{"formula": "NbTa5C6", "sg": "#164", "xc": "optB88-vdW", "density of states within about 0.4 eV of the Fermi level [states/eV per atom]": 0.328}
{"formula": "TaPt2Ni", "sg": "#119", "xc": "HSE06 hybrid DFT", "lowest optical phonon at the zone centre (negative if imaginary) [cm⁻¹]": 117.2}
{"formula": "CuGa2PSe2", "sg": "#119", "xc": "DFT (PBEsol)", "shear modulus (Hill average) [GPa]": 36.00, "Young's modulus (Hill average) [GPa]": 93.14, "elastic constant C11 [GPa]": 130.9, "elastic constant C12 [GPa]": 34.55, "elastic constant C13 [GPa]": 59.60}
{"formula": "Cu2GeS2Se", "sg": "#44", "xc": "DFT (PBEsol)", "elastic Debye temperature [K]": 323.5}
{"formula": "Ta2WSnS8", "sg": "#156", "xc": "vdW-DF-cx", "remark": "doubtful: it includes the strain energy of another functional's geometry", "energy of formation [eV per atom]": -0.9}
{"formula": "VIrCo", "sg": "P63/mmc", "xc": "DFT-LDA", "volume [Å³ per atom]": 12}
{"formula": "BaCoNiP2", "sg": "I-4m2", "xc": "LAK", "density of states within about 0.2 eV of the Fermi level [states/eV per atom]": 0.516, "spin polarisation near the Fermi level [%]": 26.74, "largest spin moment on one atom [μB]": 1.364}
{"formula": "ZrTiPt", "sg": "Imma", "xc": "OFR2", "density of states within about 0.2 eV of the Fermi level [states/eV per atom]": 0.935}
{"formula": "LaNi3Si", "sg": "#99", "case": "in the unit cell of LaPd3Si", "xc": "r2SCAN meta-GGA", "resistivity times mean free path, ρλ (along c) [10⁻¹⁶ Ω m²]": 14.11}
{"formula": "SnSi2Ge3", "sg": "#44", "xc": "PET-OMAD-S (machine-learned potential)", "elastic Debye temperature [K]": 314.2}
{"formula": "Fe3CoNi2", "sg": "#47", "xc": "LDA (VWN)", "density of states within about 0.2 eV of the Fermi level [states/eV per atom]": 1.151, "spin polarisation near the Fermi level [%]": -8.72, "largest spin moment on one atom [μB]": 2.447}
{"formula": "Pb3Mg3Se5Te", "sg": "#156", "xc": "DFT (PBEsol)", "volume [Å³ per atom]": 33}